Formula & Case & Theory & Remark & ΔE$_{ads}$ before reaction (negative if bound) [eV] & Reaction energy with the separated reactants as the zero of energy, to the product [eV] \\
\hline
H-covered Si(001)-2×1 & reaction SiHCl(g) + H* → SiH2Cl* (insertion in a surface bond) at a surface Ge atom next to Si, 2.36 nm² cell & HSE06-D3(BJ)//r2SCAN+rVV10 & not checked against measurements & -1.08 & -2.75 \\